formula & space group & case & method & result & lab value \\
\hline
As2BeSi & #33 & (100) surface plane & DFT (r2SCAN) & surface energy 0.89 J/m2 & - \\
In4SeTe3 & #13 & - & hybrid DFT (HSE06) & computed band gap 0.00 eV & - \\
rock-salt InAs & Fm-3m & (311) surface & DFT (r2SCAN) & surface energy 0.47 J/m2 & InAs (F-43m): surface energy 0.43 J/m² (single crystal, (110) face, indentation) \\
As2Ca2Cd2Se & #166 & (0001) surface plane & r²SCAN+rVV10 & surface energy 0.69 J/m2 & - \\